We ran G0W0@ωB97X-D3(BJ)//ωB97X-D3(BJ) on gaseous TeCl(NiPr2) (name: chloro(diisopropylamido)tellurium) (remark: not checked against measurements) and found that its binding energy of occupied level 2, counted from the highest, with levels of like energy grouped is 8.9 eV, its binding energy of occupied level 3, counted from the highest, with levels of like energy grouped is 10.7 eV, its binding energy of occupied level 4, counted from the highest, with levels of like energy grouped is 11.4 eV, its binding energy of occupied level 5, counted from the highest, with levels of like energy grouped is 11.8 eV, its binding energy of occupied level 6, counted from the highest, with levels of like energy grouped is 12.1 eV and its binding energy of occupied level 7, counted from the highest, with levels of like energy grouped is 12.3 eV.
When Li migration by the interstitial mechanism in Zr (P63/mmc) is calculated with r2SCAN (remark: not checked against measurements), the solution energy at the highest saddle point, relative to bulk Li is 2.55 eV.
When a Mo atom (in Cl2MoO; bonded to O and 2 Cl, and to 4 Cu of the surface) of the adsorbed product of the step MoO2Cl2 → MoOCl2* + O* on clean Cu(111) surface (coverage 1.14 per nm²) is calculated with RPBE ΔSCF on r²SCAN+rVV10 geometries (remark: its lab check passed, but had no case like this; not fully relaxed in its magnetic state; its calibration, in a metal, may not carry over; the product may have lower forms; less sure for a transition metal in a compound), the Mo 3d5/2 core-level binding energy relative to EF (calibrated against one experimental peak) is 228.83 eV.
When an I atom (in I2Sb; bonded to Sb; one of 2 alike) of the adsorbed product of the step O-H* + SbI3 → O-SbI2* + HI on (101) face of alpha-cristobalite SiO2 carrying 4.9 hydroxyls per square nanometre as single silanols (coverage 0.61 per nm²) is calculated with PBEsol ΔSCF on r²SCAN+rVV10 geometries (remark: its lab check passed, but had no case like this; the product may have lower forms; less sure, as electrons probably drifted into a level that the hole pulls down), the BE(I 3d5/2) relative to E_vac of the surface prior to adsorption (single-line experimental calibration) is 625.45 eV.
When Ti interstitial migration in HfO4Si (I41/amd) (path: the lowest for long-range travel along one line, charge +4) is calculated with HSE06 (remark: depends on the cell's size; a rival form or path lies close; not checked against measurements), the lowest eigenvalue of the saddle-point elastic dipole tensor relative to the orientation-averaged ground state (positive for lattice expansion) is -5.3 eV, the intermediate principal value of the saddle-point elastic dipole tensor relative to the orientation-averaged ground state (positive = expansive) is -4.7 eV and the max. principal value of the migration dipole tensor, transition state minus orientational average of the ground state (> 0 for expansion) is 9.1 eV.
When HCHO adsorbed on Rh(111) precovered with 1.9 (EtCp) per nm² (1.57 nm² cell) is calculated with r²SCAN+rVV10//rev-vdW-DF2 (remark: the same calculation in rev-vdW-DF2 missed its lab check on clean surfaces; the slab's lower magnetic state isn't used; the clean surface's cell may differ in width), the adsorption energy penalty vs. the clean surface (positive = weaker binding) is 0.13 eV.
We ran transition-state theory with Eckart tunneling on r²SCAN-D4//ωB97X-D3(BJ) on the homogeneous gas reaction Sn(CH3)4 + O → Sn(CH2)(CH3)3 + OH (abstraction by O) and found that its log10 k at 100 °C (high-pressure limit, k in cm³ molecule⁻¹ s⁻¹) is -9.3, its log10 k at 200 °C (high-pressure limit, k in cm³ molecule⁻¹ s⁻¹) is -9.4, its log10 k at 300 °C (high-pressure limit, k in cm³ molecule⁻¹ s⁻¹) is -9.5 and its log10 k at 400 °C (high-pressure limit, k in cm³ molecule⁻¹ s⁻¹) is -9.6.
When a Ga atom (bonded to 4 O; 3.72 Å from the defect) at interstitial H (charge -1; as H on metal; nearest metals Zn at 1.7 Å, Ga at 1.8 Å, Zn at 3.1 Å, Zn at 3.2 Å and Ga at 3.2 Å) in amorphous Ga-Zn oxide (Ga:Zn = 1:1) is calculated with r2SCAN (remark: not checked against measurements; a learned potential made the glass; usually not the lowest form at this charge; without the cell's charged background, about 0.2 eV higher per unit of positive charge; with the core hole its sign may differ), the initial-state Ga 1s core-level binding energy shift relative to the Ga average in the defect-free film is -0.10 eV and the initial-state ΔBE(Ga 1s) vs. the same atom without the defect is -0.13 eV.
We ran B3LYP-D4/C-PCM with no outer waters on [MoO2(C6H4O2)2]²⁻(aq) (distorted octahedral, singlet, ligand bound by 4 phenolic O; ligand, in any protonation state: catecholate) and found that its largest harmonic vibrational wave number ν̃ is 3194 1/cm.
We ran HSE06 at r²SCAN's lattice on the Fe_Ga-S_N associate in alpha-GaN (charge 0, Cs symmetry, local vibrational mode: the 3rd highest of 3, in a phonon gap) (remark: its lab check passed, but had no case like this) and found that its harmonic vibrational wavenumber is 396 1/cm.
We ran r²SCAN+rVV10 on a freestanding (101)-oriented tetragonal ZrO2 (P42/nmc) thin film with a thickness of 6 cation layers (indexed on a 3.6 × 3.6 × 5.2 Å cell, with 2 H2O taken up on each face, doped with 2 Gd for Zr and 1 O vacancy per 45 Å² cell, dopants in the second cation layer) (remark: not checked against measurements; includes a lasting rearrangement of the host) and found that its solution energy relative to bixbyite Gd2O3 and monoclinic ZrO2 is -0.348 eV per Gd.
When a C atom (in C3H9Si; bonded to 3 H and Si; one of 3 alike) of reacted SiHMe3 (split into C3H9Si (on O) and H (on Zn)) on hydroxylated wurtzite ZnO(0001), with 5.6 bridging OH per nm² (coverage 0.92 per nm²) is calculated with PBEsol ΔSCF on r²SCAN+rVV10 geometries (remark: its lab check passed, but had no case like this; the slab has an unscreened polarization field; the slab's own field lowers the top's lines by roughly 0.2 eV against the substrate's; other products may be lower), the BE(C 1s) relative to E_vac of the surface prior to adsorption (single-line experimental calibration) is 287.35 eV.
We ran rev-vdW-DF2 on the elementary step RuH(PF3)4* + * → Ru(PF3)4* + H* on Ru(0001) (remark: this method missed its lab check; a bond is so stretched that an adsorbate may be little more than its pieces) and found that its barrier height from the adsorbed reactant to the transition state is 0.06 eV.
When Co_i in hexagonal La2O3 (P-3m1) (in the lowest form on its migration path) is calculated with r2SCAN (remark: the supercell may bias an open shell's anisotropy; not checked against measurements), the lowest of the three principal elastic dipole components, charge +1, Fermi level pinned to the VBM (positive = lattice dilation) is -0.8 eV, the P2 (principal elastic dipole components ordered P1 ≤ P2 ≤ P3, positive = expansive), q = +1, EF = E_VBM is -0.8 eV and the largest principal value of the elastic dipole tensor in charge state +1 with the Fermi level at the VBM (positive for lattice expansion) is 8.3 eV.
When the Si_Ge-Si_Ge associate in α-Ge (at the measured lattice, charge 0, D3d symmetry, local vibrational mode: the 3rd highest of 3, shared by the defect's Si and Si, 2-fold degenerate) is calculated with HSE06, the harmonic frequency calculated in the 64-atom host supercell with one k-point is 364 1/cm.
When a C dangling bond (backed by three Si, a C adatom on the hollow site) near the interface of SiO2 on the polar faces of 4H-SiC (model 3) (0.5 Å into the amorphous SiO2 from interface 1, the Si face, (0001), of 4H-SiC against SiO2, total charge 0, reaction: C-H → H in one of that atom's back bonds) is calculated with HSE06 + transition-state theory with a kT/h prefactor (remark: one path at one site in one model; this method missed its lab check), the common logarithm of the forward rate coefficient in s⁻¹, with zero-point correction, at 125 °C is -38.7, the common logarithm of the forward rate coefficient in s⁻¹, with zero-point correction, at 400 °C is -17.4, the common logarithm of the zero-point-corrected back-reaction rate in s⁻¹ at 125 °C is 10.0 and the common logarithm of the zero-point-corrected back-reaction rate in s⁻¹ at 400 °C is 11.4.
When vacancy-trapped phosphorus in Pt (Fm-3m) (vacancies in equilibrium, under 1 bar each of PH3 and H2, if no compound forms) is calculated with RPBE on rescaled r²SCAN geometries (remark: not checked against measurements; run without spin, though r2SCAN would give the crystal moments; beyond the dilute limit, so only a formal value), the base-10 logarithm of the solid solubility of phosphorus at 100 °C in atoms per matrix atom is 1.6, the base-10 logarithm of the solid solubility of phosphorus at 400 °C in atoms per matrix atom is 1.8 and the base-10 logarithm of the solid solubility of phosphorus at 800 °C in atoms per matrix atom is 2.1.
When an O atom (bonded to 1 Si at 1.64 Å and 1 Hf at 2.07 Å with an angle of 136°; 4.1 Å from the defect's centre; 0.9 Å into the amorphous HfO2 from the interface) at a Si dangling bond (backed by two Si and one O) with added OH (charge 0; 0.4 Å into the amorphous HfO2 from the interface) in a stack of HfO2/Si(001) is calculated with HSE06 (remark: one small model of the interface), the q_O (IAO, ground state) is -0.87 e.
When the gas-phase dissociation Se(OH)(OtBu) → Se(OH) + OtBu is calculated with ωB97M-V//ωB97X-D3(BJ) (remark: not checked against measurements), the dissociation energy at 0 K is 2.47 eV.
When the reaction AlI3* → AlI2* + I* on Al/Ni-terminated NiAl(110) precovered with 3.2 PF3 per nm² (0.94 nm² cell) is calculated with harmonic transition-state theory on rev-vdW-DF2 (remark: this method missed its lab check on clean surfaces' barriers; the saddle has no imaginary mode on a rigid slab; the layer rearranges into a higher form than its reference, and a lower one may exist; any barrier to entering the layer is left out; an earlier saddle may be higher; may be too fast, as any rise to the separated fragments isn't counted), the common logarithm of the reaction probability per surface collision from the gas phase at 300 °C, layer blocking not included is 0.0.
When the reaction Si-O + HBr → Si-Br + H-O of one molecule with one Si-O bond in a-SiO2 (1 OH per 6 Si, Si36O75H6 supercell) (at the bond with the lowest transition state found) is calculated with rev-vdW-DF2 on r²SCAN+rVV10 geometries (remark: barely checked against measurements; the glass is a bond-switching model; probably about 0.2 eV too low, to judge by coupled cluster on molecules; a higher saddle may lie on the way), the transition-state energy above the molecule's lowest state beside the bond is 1.05 eV.
We ran harmonic transition-state theory on rev-vdW-DF2 on the reaction Mo(CH2CHCH2)Cp(CO)2* → Mo(CH2CHCH2)Cp(CO)* + CO* on Mo(321) precovered with 1.8 CH2CHCH2 per nm² (1.67 nm² cell) (remark: this method missed its lab check on clean surfaces' barriers; the layer rearranges into a higher form than its reference, and a lower one may exist; an adsorbate's ring lies on the surface, and has nearly left its metal; the search may have missed a lower arrangement of the layer; may be too fast, as any rise to the separated fragments isn't counted) and found that its 200 °C forward rate constant, log10(k/s⁻¹) is 8.7, its 300 °C forward rate constant, log10(k/s⁻¹) is 9.5 and its 400 °C forward rate constant, log10(k/s⁻¹) is 10.0.
We ran RPBE on rescaled r²SCAN geometries on a free-standing (001) nanofilm (thickness 3.14 nm) of IrSi (Pnma) (40 atomic layers, both faces Si-terminated and cut 0.89 Å above the next Ir layer, 300 K, current along [010]) (remark: not checked against measurements) and found that its ballistic conductance per unit width is 26.1 G₀/nm, its area-normalized ballistic conductance is 0.638 ×10¹⁵ S/m², its area-normalized ballistic conductance relative to bulk is 0.944 and its fraction of bulk conductivity at the same constant scattering time is 0.823.
When vacant N site near the boundary between SiO2 and GaN(1-100) (3.3 Å into the GaN from interface 1, total charge +1, reaction: the N vacancy + H2 → 2 H on its cations) is calculated with r²SCAN + harmonic transition-state theory (remark: one path at one site in one model; only H's modes are counted, with one too many at the saddle; no tunnelling; not checked against measurements), the reverse H/D kinetic isotope effect at 125 °C is 0.9 and the reverse H/D kinetic isotope effect at 400 °C is 0.9.